First-principles data

According to ωB97M-V/SMD//B3LYP-D4 with 12 explicit outer waters plus a DLPNO-CCSD(T) correction found without them, NH$_3$OH⁺ = NH$_2$OH + H⁺ in aqueous solution (ligand, in any protonation state: hydroxylamine) (remark: the method's mean absolute error on like measurements is 1.0 log units) has a pK_a at 25 °C of 6.1.
According to PBE0-D3(BJ)/SMD//B3LYP-D4 with 12 explicit outer waters, the deprotonation of aqueous [In(NH$_3$)(H$_2$O)$_5$]³⁺ to give [In(NH$_3$)(OH)(H$_2$O)$_4$]²⁺ and H⁺ (remark: the same calculation in ωB97M-V/SMD missed its lab check; the method's mean absolute error on like measurements is 2.2 log units) has a pK_a at 25 °C of 1.8.
According to ωB97M-V/C-PCM//B3LYP-D4 with no outer waters and a literature proton hydration energy, the acid–base equilibrium [Ni(C$_2$H$_7$NO)(H$_2$O)$_4$]²⁺ ⇌ H⁺ + [Ni(C$_2$H$_6$NO)(H$_2$O)$_4$]⁺ in aqueous medium (ligand, in any protonation state: ethanolamine) (remark: the same calculation in ωB97M-V/SMD missed its lab check) has a pK_a at 25 °C of 8.8.
At the PBE0-D3(BJ)/SMD//B3LYP-D4 with no outer waters and a literature proton hydration energy level, the aqueous equilibrium [GeF3(OH)2]⁻ + H2O ⇌ [GeF3(OH)3]²⁻ + H⁺ (remark: the same calculation in ωB97M-V/SMD missed its lab check; the method's mean absolute error on like measurements is 4.1 log units) shows a pK_a at 25 °C of 15.4.